First-principles data

Task: estimate the r²SCAN+rVV10//rev-vdW-DF2 result for the sublimation 1/2 Zn2(C7H12NS2)4(s) → ZnC14H24N2S4(g) (C7H12NS2 has SMILES CC1CCN(C(=S)[S-])CC1) (P-1 phase, molecular solid, 1 formula unit in each primitive cell) (remark: the same calculation in rev-vdW-DF2 missed its lab check on differences between like compounds).
Answer: vibrationless sublimation energy Δ$_{sub}$E at 0 K 177.4 kJ/mol and sublimation enthalpy at 298 K, estimated as the static lattice energy magnitude minus 2RT 172.5 kJ/mol

Task: estimate the PBEsol on r²SCAN+rVV10 geometries result for a rutile TiO$_{2}$/SiO$_{2}$ (001) superlattice (alternating 3 and 3 cation planes, zero stress, space group Amm2, ideal rutile axes with a ≤ b) (remark: this method missed its lab check).
Answer: optical relative permittivity parallel to a 5.41, b-axis optical permittivity 5.41 and high-frequency relative permittivity parallel to the c axis 5.90

Q: What does DD-RSH-CAM give for the C interstitial in wurtzite cadmium sulfide (remark: a lower state may be missing; this method missed its lab check)?
A: The (4+/3+) defect level above the top of the valence band is 0.47 eV, the (4+/3+) defect level below the bottom of the conduction band is 2.34 eV, the (3+/+) defect level above the top of the valence band is 1.13 eV, the (3+/+) defect level below the bottom of the conduction band is 1.68 eV, the (+/0) defect level above the top of the valence band is 1.83 eV and the (+/0) defect level below the bottom of the conduction band is 0.98 eV.

Q: What does ωB97X-D3(BJ) give for gaseous AlMe(nBu)⁺ (singlet, cation of: butyl(methyl)aluminium)?
A: The minimum Al–C distance between central atom and ligand is 1.909 Å, the largest Al–C separation between centre and ligand is 1.917 Å and the carbon–aluminum–carbon angle is 161 degrees.

Task: estimate the ωB97M-V//ωB97X-D3(BJ) result for the gas-phase dissociation CrO2F2⁻ → CrOF2⁻ + O (remark: not checked against measurements; unsure, as CCSD(T) disagrees; the double hybrid and the other functionals disagree).
Answer: E$_{diss}$ at 0 K 4.83 eV

Task: estimate the harmonic transition-state theory on optB88-vdW//rev-vdW-DF2 result for the reaction H2* → 2 H* on Si-terminated CoSi2(111) precovered with 8.1 Cl per nm² (1.12 nm² of surface per periodic cell) (remark: the same calculation in rev-vdW-DF2 missed its lab check on clean surfaces' barriers; the surface itself rearranges; DFT didn't follow the whole path).
Answer: log10 k$_{f}$(200 °C) in s⁻¹ -0.8, log10 k$_{f}$(300 °C) in s⁻¹ 1.2, log10 k$_{f}$(400 °C) in s⁻¹ 2.5, log₁₀(k_−1/s⁻¹), reverse step, per site with θ = 1 for each reacting adsorbate, T = 300 °C 2.9 and log10 of the reactive sticking probability at 300 °C, assuming no blocking by the layer -10.4

Task: estimate the dielectric-dependent range-separated hybrid r²SCAN result for H adatom on free-standing monolayer GaS (remark: the same atoms are lower as another defect; such values missed their lab check).
Answer: (+/-) defect level above the top of the valence band 2.62 eV, (+/-) defect level below the bottom of the conduction band 1.67 eV and ε(+1/-1) − E$_{vac}$ -4.71 eV

Task: estimate the RPBE//r²SCAN+rVV10 result for the reaction Al(HCOO)2* + F* + HCOOH(g) → Al(HCOO)3* + HF(g) at a top Al atom (originally bonded to 5 F) on glassy AlF$_{3}$ (simulation cell with a 1.39 nm² cross-section parallel to the surface) (remark: not checked against measurements; a state may be metastable; one site of one small amorphous model).
Answer: ΔE$_{rxn}$ for the ligand-uptake step 0.62 eV

Q: What does B2GP-PLYP-D3(BJ)//ωB97X-D3(BJ) give for gaseous RhF2Cl (name: chlorodifluororhodium) (remark: not checked against measurements)?
A: The vertical ionisation energy (VIE) is 11.18 eV, the IE_ad is 11.04 eV and the EA_v is 3.25 eV.

Task: estimate the ωB97M-V//ωB97X-D3(BJ) result for the gas-phase dissociative electron attachment e⁻ + S2Cl2 → SSCl⁻ + Cl (parent molecule: disulfur dichloride) (remark: not checked against measurements; a ground state's spin is unsure).
Answer: thermochemical threshold at 0 K -0.05 eV

Task: estimate the r²SCAN+rVV10//rev-vdW-DF2 result for the dissociation of BHOCH(CH$_{2}$N(CH$_{3}$)$_{2}$)(CH$_{3}$)* into BOCH(CH$_{2}$N(CH$_{3}$)$_{2}$)(CH$_{3}$)* and H* on Ni(111) (remark: the same calculation in rev-vdW-DF2 missed its lab check).
Answer: barrier height from the adsorbed reactant to the transition state 0.15 eV

Task: estimate the r²SCAN+rVV10 result for the etch step *GaBr2 + HBr(g) → *GaBr2-Br + H (on 1 Br) (HBr splitting its H-Br bond; once the site has reacted with 2 HBr) on bare amorphous InGaZnO4 (at a site with one Ga that starts bonded to O at 1.86, O at 1.96, O at 2.01, O at 2.03 and Br at 2.36 Å, 1.16 nm² cell) (remark: one patch of a glass that a learned potential made; the path only exchanges a proton, and ends with the molecule whole; the reference surface relaxed to a lower form; the site starts with other ligands than the equation's).
Answer: Ga-Br distance at the transition state (a bond that the reaction forms) 3.33 Å and bromine–hydrogen separation in the transition state for the bond that breaks 1.52 Å